Computed values

formula & space group & system & functional & remark & result \\
\hline
amorphous InGaZnO4 of low density (5.53 g/cm³) & - & O atom (bonded to 1 In and 3 Zn; to 2 In and 2 Zn without the defect; 2.81 Å from the defect) at an O vacancy (charge 0; the missing O was bonded to 3 In and 1 Ga; nearest metals In at 2.2 Å, Ga at 2.2 Å, In at 2.4 Å, In at 2.8 Å and In at 3.0 Å) & r²SCAN & not checked against measurements; a learned potential made the glass; with the core hole its sign may differ & initial-state chemical shift of the O 1s binding energy from its mean in the defect-free film 0.04 eV; change in the atom's initial-state O 1s binding energy on introducing the defect 0.23 eV \\
H interstitial in amorphous In-Ga-Zn-O (In:Ga:Zn = 2:1:1) & - & structure 7, 171 atoms per cell & HISS & a learned potential made the glass; the activation energy is too high, to judge by measurements & activation energy for long-range migration out of the deepest trap site, charge +1 1.37 eV \\
coherent rutile TiO2/GeO2 multilayer with periodic (001) stacking & - & cation planes per layer: 3/3, stress: zero, SG Amm2, axes: ideal rutile with a ≤ b & PBEsol on r²SCAN+rVV10 geometries & this method missed its lab check & optical dielectric constant along the a axis 5.76; optical dielectric constant along the b axis 5.76; optical permittivity ε∞ along c 6.42 \\
Pt(111) with a terrace F density of 3.7 per nm² & - & etch step *PtF4 + *F → PtF5(g) (the Pt is an adatom, and takes F from the terrace), 1.07 nm² surface cell & rev-vdW-DF2//r²SCAN+rVV10 & not checked against measurements; its electronic state is in doubt; other bonds change too; the open-shell product is less sure & reaction energy including product desorption 3.48 eV; E_des of the gaseous product 3.46 eV; product desorption energy, starting from its lowest-energy adsorption mode found 2.95 eV \\
a-SiO2 with an OH site density of 4.1 sites/nm² & - & pinacolborane adsorbed, 1.45 nm² supercell & transition-state theory on HSE06-D3(BJ)//r²SCAN+rVV10 & not checked against measurements; one patch of a glass that a learned potential made; the slab has a lower form & molecular desorption activation energy from the local Arrhenius slope at 250 °C 0.96 eV; log10 of the first-order rate constant for molecular desorption in s⁻¹ at 150 °C 5.8; log10 of the first-order rate constant for molecular desorption in s⁻¹ at 250 °C 8.0; log10 of the first-order rate constant for molecular desorption in s⁻¹ at 350 °C 9.5; log10 of the first-order rate constant for molecular desorption in s⁻¹ at 450 °C 10.6 \\
β-Si3N4(0001), surface coverage 6.0 NH2 nm⁻² and 6.0 NH nm⁻² & - & reaction N-MoCl4* + NH3 → N-MoCl3(NH2)* + HCl (co-reactant's ligand exchange; following N-H* + MoCl5 → N-MoCl4* + HCl; the grafted Mo is bonded to one N of the surface; one surface proton has also moved), 1.50 nm² surface cell & transition-state theory on rev-vdW-DF2//r²SCAN+rVV10 & r2SCAN+rVV10 missed its lab check on barriers; the products lie above the transition state & log10(k/s⁻¹) from the adsorbed state at 300 °C 3.4; log10(k/s⁻¹) from the adsorbed state at 400 °C 4.9 \\
gas-phase dissociative electron attachment e⁻ + AlMe(iPr) → AlMe + iPr⁻ & - & - & B2GP-PLYP-D3(BJ)//ωB97X-D3(BJ) & not checked against measurements & thermochemical onset at 0 K 1.76 eV \\
elementary step SiH2N(C(CH3)(NCH(CH3)2))(CH(CH3)2)* → SiH2* + iPr-AMD* over Cu(111) & - & iPr-amd: N,N'-diisopropylacetamidinate & RPBE//rev-vdW-DF2 & not checked against measurements & reaction energy for separately adsorbed reactants and products 0.67 eV \\
N at the Σ5 (310)[001] symmetric tilt grain boundary in bcc Mo & - & boundary loaded with 1.27 solute atoms per nm² & PBEsol & the same calculation in r2SCAN missed its lab check & most negative segregation energy among the sites, from the most stable site in bulk Mo (negative = attractive) -1.90 eV \\
gas-phase reaction Pd(acac)2 + H2O → Pd(OH)(acac) + Hacac & - & acac: acetylacetonato & ωB97M(2)//PBE0-D3(BJ) & not checked against measurements & reaction enthalpy at 298 K 186.6 kJ mol⁻¹ \\
Si0.5Ge0.5(100)-(2×1) slab with one Cl adsorbed on each atom of the surface dimers & - & reaction PCl3 → PCl2* + Cl* (opening one of the surface's Si-Ge bonds), 1.22 nm² supercell & HSE06-D3(BJ)//r²SCAN+rVV10 & not checked against measurements; one random arrangement of the alloy & reaction energy to the adsorbed products, relative to the separated reactants 0.63 eV \\
wurtzite AlN & P63mc & interstitial Ni, in the growth that favours it most, with chemical potentials relative to the elements of 0 eV for Ni & r²SCAN with HSE06 band edges & a lower state may be missing; not checked against measurements & ΔEf(q = +1) with the Fermi energy at the VBM 2.67 eV; ΔEf(q = 0) with the Fermi energy at the VBM 5.38 eV; ΔEf(q = -1) with the Fermi energy at the VBM 10.93 eV; defect formation energy E^f for a mid-gap Fermi level 5.38 eV \\
gas-phase reaction YBr3 → YBr2 + Br & - & - & PBE0-D3(BJ) & - & d(Y-Br) to the leaving ligand in the reactant 2.580 angstrom; summed Wiberg-Mayer bond order to the departing ligand 0.99; relaxed force constant of the dissociating bond 168 N/m; Bader charge of the leaving ligand in the reactant -0.69 e; vertical bond dissociation energy, electronic energy only 462 kJ mol⁻¹ \\
amorphous oxide with a metal composition of In:Ga:Zn = 1:3:2 & - & O atom (bonded to 2 In, 1 Ga and 1 Zn; 3.49 Å from the defect) at an O vacancy holding one H (charge +1; as H on metal; the missing O was bonded to 1 In, 1 Ga and 1 Zn; nearest metals Zn at 1.8 Å, In at 2.2 Å, Ga at 2.7 Å, Zn at 3.3 Å and Zn at 3.7 Å) & LAK on r²SCAN geometries & such values missed their lab check; a learned potential made the glass & ¹⁷O quadrupole coupling C_Q (eQV_zz/h) -2.97 MHz \\
OH/H-terminated Si(100)-(2×1) (one of each per dimer, all OH on the same side of the dimer row) & - & O atom (in a molecule with no bond to the surface; bonded to H and C; donating an H bond to O) of intact adsorbed HCOOH, adsorption density 0.85 nm⁻² & r²SCAN+rVV10 & at best metastable, as a reacted form is lower & O-H bond distance 1.00 angstrom; O-C bond distance 1.31 angstrom; r(H···O) as hydrogen-bond donor 1.63 angstrom; z coordinate relative to the highest non-hydrogen atom of the slab without adsorbate 1.6 angstrom \\
wz-AlN with a cation-site La concentration of 8.33% & - & (0001) growth plane, +1% biaxial strain, disorder represented by a single quasi-random Al44La4N48 supercell & r²SCAN & the same calculation in r2SCAN+rVV10 missed its lab check & kt^2 7.7 % \\
the gas-phase dissociative ionization e⁻ + InH(OMe)2 → In(OMe)2⁺ + H + 2 e⁻ & - & - & PBE0-D3(BJ)//ωB97X-D3(BJ) & not checked against measurements & thermochemical onset at 0 K 10.15 eV \\
tetragonal NbAl3 & I4/mmm & H bound to the Al vacancy, lowest-energy Al site, H coordinated by 2 Nb and 2 Al, vacancy formation energy included, H referenced to H2 gas and Al to the pure element & r²SCAN & not checked against measurements & E_sol (no ZPE) 2.08 eV \\
m-HfO2 (110) slab in vacuum (P21/c, 8 cation layers) & - & H2O uptake: 3 per 38 Å² per face & one-shot HSE06 on r²SCAN+rVV10 orbitals and geometries & the same calculation in r2SCAN+rVV10 missed its lab check & surface formation energy (mean of both faces, relative to the crystal and free H2O at 0 K) -0.22 J/m²; mean H2O uptake energy per molecule, relative to the adsorbate-free film (negative if downhill) -1.364 eV \\
Al2O3 on In3GaZn2O8 (both amorphous) & - & Ga atom (bonded to 4 O at 1.81 to 1.90 Å; 0.4 Å into the amorphous In3GaZn2O8 from the interface) in a stack & HSE06 & one small model of the interface & ground-state IAO charge of Ga 1.11 e \\
the aqueous cleavage of the Si-O bond of Si(OSiH3)F2-OSiH3 (a cluster model of SiO2) by HF & - & 4 further explicit waters, etchant at 1 mol/L, associative path & LC-ωPBE-D3(BJ)/SMD//B3LYP-D4 & this method missed its lab check & ΔG‡ at 25 °C (maximum rise in G from the reactants or any prior minimum) 48.2 kJ mol⁻¹; log10 of the per-bond transition state theory rate in s⁻¹ at 25 °C in 1 M etchant 4.3 \\
amorphous oxide with a metal composition of In:Ga:Zn = 2:3:1 & - & O atom (bonded to 1 In, 1 Ga and 1 Zn at 1.89 to 2.08 Å), quenched, defect-free, sample ID 1 & HSE06 on r²SCAN geometries & such values missed their lab check; a learned potential made the glass & ¹⁷O quadrupole coupling C_Q (eQV_zz/h) 5.46 MHz \\
ZrSiO4 & I41/amd & La on Zr's site, in its lowest form at each charge & DD-r²SCAN & not checked against measurements & trace of the relaxation volume tensor for q = -1, EF at the VBM 17.6 Å^3; ΔV_rel (q = -1, EF = EC) 13.3 Å^3; dΔE_f/dε for (001) in-plane biaxial strain (positive in tension), q = -1, εF = 0 at the VBM -342 meV/%; dE_f/dε (uniaxial stress ∥ [100], tensile ε > 0, q = -1, EF = E_VBM) -162 meV/% \\
substrate-free Hf0.5Zr0.5O2 film with a thickness of 6 cation layers, cut parallel to the (010) plane of the polar Pca21 crystal & - & Ps along c, interleaved Hf and Zr atomic layers, double-sided H2O adsorption, 4 per side per 27 Å² cell & r²SCAN on r²SCAN+rVV10 geometries & the same calculation in r2SCAN+rVV10 missed its lab check & surface formation energy (mean of both faces, relative to the crystal and free H2O at 0 K) -0.88 J/m²; mean H2O uptake energy per molecule, relative to the adsorbate-free film (negative if downhill) -1.177 eV \\
ion-pair production in the gas phase (e + CF3OH → H⁺ + CF3O⁻ + e) & - & parent molecule: trifluoromethanol & CCSD(T)//ωB97X-D3(BJ) & not checked against measurements & thermochemical onset at 0 K 14.19 eV \\
bare GaN(10-10) & - & O atom (in CH3O; bonded to C, and to Ga of the surface) of reacted MeOH (split into CH3O (on Ga) and H (on N)), coverage 1.01 per nm² & r²SCAN ΔSCF on r²SCAN+rVV10 geometries & not checked against measurements; other products may be lower & O 1s core-level shift relative to O bonded to H and C in gas-phase methanol -3.74 eV; initial-state part of the O 1s shift (relative to O bonded to H and C in gaseous MeOH) -0.94 eV; final-state (screening) part of the O 1s shift (relative to O bonded to H and C in gaseous MeOH) -2.80 eV \\
Ca/Si co-substituted wurtzite AlN with cation-site fractions of 4.17% Ca and 4.17% Si & - & unstressed, one Al44Ca2Si2N48 SQS, uniform polarity inversion across the flat-layer hexagonal state & r²SCAN+rVV10 & - & average displacement of the anions with respect to the cations 1.183 angstrom; path-averaged Z* per anion -2.98 e \\
amorphous In-Ga-Zn oxide (In:Ga:Zn = 5:1:6) & - & Zn atom (bonded to 4 O; 3.77 Å from the defect) at an O vacancy holding one H (charge +1; as H on metal; the missing O was bonded to 2 In and 2 Zn; nearest metals Zn at 1.9 Å, In at 2.0 Å, In at 2.2 Å, Zn at 2.4 Å and Zn at 3.0 Å) & HSE06 on r²SCAN geometries & such values missed their lab check; a learned potential made the glass & ⁶⁷Zn C_Q 19.1 MHz \\
gas-phase DEA reaction ZrClBr3 + e⁻ → ZrBr3 + Cl⁻ & - & - & ωB97M-V//ωB97X-D3(BJ) & not checked against measurements & thermochemical onset at 0 K 1.24 eV \\
one Fe atom on free-standing monolayer h-BN with a four-atom hole (one B and its three neighbours) & - & where it lands, in a periodic sheet of 68 atoms & r²SCAN+rVV10 & - & ε_HOMO relative to E_vac on the atom's side -3.43 eV; bottom empty electronic level, measured from the vacuum level on the side where the atom sits -2.19 eV \\
Σ3 (110)/(114)[1-10] asymmetric tilt interface of CsCl-structured NiAl & - & - & LAK + Landauer transport & the same calculation in r2SCAN missed its lab check on pure metals' clean boundaries & specific resistance 0.764 fΩ m²; ⟨R⟩ for electrons impinging from the (110) grain 44.4 %; ⟨R⟩ for electrons impinging from the (114) grain 42.9 %; areal Landauer conductance 0.5713 ×10¹⁵ S/m² \\
Hdmpd adsorbed on Ru(10-15) & - & Hdmpd: 2,4-dimethyl-1,3-pentadiene & rev-vdW-DF2 & - & d_min(C–Ru), adsorbate C to surface Ru 2.14 angstrom; maximum C–C bond distance in the adsorbate 1.52 angstrom \\